HfO2 (space group Pca21), Si on Hf's site next to interstitial H, charge -1, C1 symmetry, local vibrational mode: the 5th highest of 6, mainly a stretch of O-Si by DFT-r2SCAN (remark: its lab check passed, but had no case like this) → harmonic frequency ω 844 cm^-1, harmonic LVM frequency ω with ³⁰Si instead of ²⁸Si as the defect Si atom 837 cm^-1, ω_harm (¹⁶O→¹⁸O, one O at 1.66 Å from defect Si) 814 cm^-1
otherwise H-saturated Si(111) surface, band of the scissor of PH2 bonded to Si (one mode per cell) at the reacting site after the step PH3(g) → PH2* + H* (at two neighbouring top atoms (bare Si and bare Si)), 1.2 nm² cell by r²SCAN+rVV10 (remark: the product may have lower forms) → harmonic frequency ω 1075 cm^-1, harmonic wavenumber with deuterium substituted for hydrogen 772 cm^-1
beta-silicon nitride, Al-Si pair (Al_Si–Si_N), charge +2, C1 symmetry, local vibrational mode: the 3rd highest of 3, mostly of atoms other than the defect's Al, in a phonon gap by HSE06 at r²SCAN's lattice (remark: its lab check passed, but had no case like this; may lie within the host's longitudinal optical band) → harmonic frequency ω 780 cm^-1
Q³ α-cristobalite SiO₂(101) surface (4.9 SiOH nm⁻²), band of the rock of CH3 bonded to C (mixed with the C-C stretch of CH2 bonded to C and Si; skeletal bend at Si bonded to C, two Cl and O; the lower in wavenumber of 2 such; one mode per cell) at the reacting site after the step O-H* + Si(nPr)Cl3 → O-Si(nPr)Cl2* + HCl, 1.6 nm² cell by r²SCAN+rVV10 (remark: such values missed their lab check in r2SCAN+rVV10; the product may have lower forms) → harmonic frequency ω 912 cm^-1, harmonic wavenumber with deuterium substituted for hydrogen 723 cm^-1
hydroxylated m-ZrO₂(1̄11) with 4.5 bridging OH/nm², band of the O-H stretch of OH bonded to two Zr (5 modes per cell) at the reacting site before the step O-H* + HfCl4 → O-HfCl3* + HCl, 1.3 nm² cell by rev-vdW-DF2 (remark: such values missed their lab check in r2SCAN+rVV10) → intensity-weighted band center in the harmonic approximation 3639 cm^-1
alpha-aluminum oxide, Ge-H pair (Ge_Al–Hᵢ), charge -2, C3 symmetry, local vibrational mode: the highest of 2, mainly a stretch of Ge-H by HSE06 at r²SCAN's lattice (remark: rough, as the stretch pulls hard on its neighbours) → harmonic frequency ω 2442 cm^-1
AlN(101̄0) surface with each top-layer Al capped by one NH₂ and each top-layer N by one H, band of the Al-N stretch of NH2 bonded to Al (mixed with the motion of the slab's own bonds; one mode per cell) at the reacting site after the step N-H* + Hf(NMe2)4 → N-Hf(NMe2)3* + HNMe2, 0.9 nm² cell by DFT-PBEsol (remark: the product may have lower forms) → harmonic frequency ω 698 cm^-1
fully passivated Ge(100)-2×1 with one OH on each dimer atom along one side of the row and one H on each along the other, band of the skeletal bend at Hf bonded to three N and O (mixed with the motion of the slab's own bonds; Hf-O stretch of O bonded to Ge and Hf; one mode per cell) at the reacting site after the step O-H* + Hf(NEtMe)4 → O-Hf(NEtMe)3* + HNEtMe, 1.3 nm² cell by DFT-PBEsol (remark: the product may have lower forms) → harmonic frequency ω 313 cm^-1